First-principles data

With HSE06, we obtain for a (110) slab of BeGeN2 (film thickness ~7 Å, plane indexed on the ordered lattice, Mg replacing the outermost Be atoms) a computed band gap of 2.56 eV. With HSE06, we obtain for the (11-20) surface of calcium antimonide CaSb in R3m, rhombohedral (4.8 Å thick layer) a computed band gap of 0.95 eV. With HSE06, we obtain for RaAg2SiSe4 in I222, orthorhombic a computed band gap of 1.46 eV. With HSE06, we obtain for the (001) surface of zinc vanadium oxide ZnVO3 in P-1, triclinic (5.0 Å thick layer) a computed band gap of 3.15 eV. Calculations on the (11-20) surface of Nb4AlSiC2 in P-6m2 (7.8 Å film) with HSE06 yield a computed band gap of 0.00 eV. Calculations on TiNb2CN2(110) surface in I4/mmm, tetragonal (4.3 Å thick layer) with HISS yield a computed band gap of 0.00 eV. Calculations on the (10-11) surface of Co-Ag-Sn compound Co2AgSn4 in R-3m, rhombohedral (10.7 Å thick layer) with HISS yield a computed band gap of 0.00 eV. With HSE12, we obtain for the (110) surface of vanadium niobium oxide VNbO4 in C2/c, monoclinic (8.8 Å thick layer) a computed band gap of 2.82 eV.